DFT results

Sc₃TiN₄ in Cmmm, neutral interstitial N, 32-atom cell
functional: HSE03
density of states within about 0.4 eV of the Fermi level: 0.160 states/eV per atom

Ti2GaN in P63/mmc, Bi substituting for Ga, 1 in 8
functional: DFT-LDA
density of states within about 0.4 eV of the Fermi level: 0.479 states/eV per atom

PtAg₇ in Fm3̄m, neutral N interstitial defect, 32-atom cell
functional: HSE06 hybrid DFT
density of states within about 0.4 eV of the Fermi level: 0.226 states/eV per atom

ZrTi3C3N in R3m, neutral C vacancy (site 1 of 3), 32-atom cell
functional: TASK
density of states within about 0.4 eV of the Fermi level: 0.226 states/eV per atom

Ca2PdNiAs4 in Pm
functional: r2SCAN meta-GGA
density of states within about 0.4 eV of the Fermi level: 0.365 states/eV per atom

Hf₂VTa₂C₅ in Cm
functional: SCAN+rVV10
density of states within about 0.4 eV of the Fermi level: 0.306 states/eV per atom

TaRu₃B in Pm3̄m
functional: HSE12
density of states within about 0.4 eV of the Fermi level: 0.175 states/eV per atom

La3PtSi3 in P-1, neutral Pt interstitial, 28-atom cell
functional: GGA-PBEsol
density of states within about 0.4 eV of the Fermi level: 0.678 states/eV per atom

NbCoAl in Amm2
functional: HSE06 hybrid DFT
density of states within about 0.4 eV of the Fermi level: 0.613 states/eV per atom

ZrTi₂In₅ in I4/mmm, neutral In vacancy (next to 6 In, 4 Ti and 2 Zr), 32-atom cell
functional: HSE06 hybrid DFT
density of states within about 0.4 eV of the Fermi level: 0.461 states/eV per atom

TiRuIrSn in I4̄m2, Al dopant on a Sn site, 1 in 8
functional: r2SCAN meta-GGA
density of states within about 0.4 eV of the Fermi level: 0.342 states/eV per atom

BaCaAu2 in P4/mmm, Sr substituting for Ba, 1 in 8
functional: GGA-PBEsol
density of states within about 0.4 eV of the Fermi level: 0.631 states/eV per atom

MgIn8 in I4/mmm, Sn substituting for Mg, 1 in 4
functional: r²SCAN+D3(BJ)-ATM
density of states within about 0.4 eV of the Fermi level: 0.432 states/eV per atom

Zr8Ga4CN3 in P-3m1
functional: TASK
density of states within about 0.4 eV of the Fermi level: 0.307 states/eV per atom

Hf₂Zr₂NbN₅ in I4mm, P dopant on a N site (next to 4 Hf and 2 Zr), 1 in 25
functional: GGA-PBEsol
density of states within about 0.4 eV of the Fermi level: 0.320 states/eV per atom

MgPt₆Bi in P4/mmm, neutral Mg vacancy, 32-atom cell
functional: r2SCAN meta-GGA
density of states within about 0.4 eV of the Fermi level: 0.571 states/eV per atom

W₂MnB₂ in P4/mbm, Fe dopant on a Mn site, 1 in 6
functional: HSE12
remark: not the ground state
density of states within about 0.4 eV of the Fermi level: 0.242 states/eV per atom
spin polarisation near the Fermi level: 29.14 %
net spin moment of the cell: 18.77 μB
largest spin moment on one atom: 3.563 μB

Ca2TaPt3Si4 in C222
functional: HSE06 hybrid DFT
density of states within about 0.4 eV of the Fermi level: 0.306 states/eV per atom

D024 TiPd3 in P63/mmc, Au substituting for Pd (site 1 of 2), 8.33% Au
functional: r2SCAN meta-GGA
density of states within about 0.4 eV of the Fermi level: 0.627 states/eV per atom

KRbCoF₆ in F4̄3m
functional: WC
remark: doubtful: the run may have ended in a false, metastable or unconverged electronic or spin state
density of states within about 0.4 eV of the Fermi level: 0.725 states/eV per atom
spin polarisation near the Fermi level: -22.76 %
largest spin moment on one atom: 2.906 μB

Sc₆Si₂Te₃Se in P1̄, neutral Te vacancy (site 2 of 2), 36-atom cell
functional: TM
density of states within about 0.4 eV of the Fermi level: 0.440 states/eV per atom

Pt₃Al in Pm3̄m, Pd dopant on an Al site, 1 in 8
functional: r2SCAN meta-GGA
density of states within about 0.4 eV of the Fermi level: 0.721 states/eV per atom

MAX-phase V₂GaC, Y dopant on a vanadium site, 25% Y
functional: HSE06 hybrid DFT
remark: doubtful: the average over energy may be far from the value at the Fermi level itself, and can even change the other way
density of states within about 0.4 eV of the Fermi level: 0.395 states/eV per atom

rock-salt indium(III) arsenide
functional: PBEsol+D3(BJ)
density of states within about 0.4 eV of the Fermi level: 0.538 states/eV per atom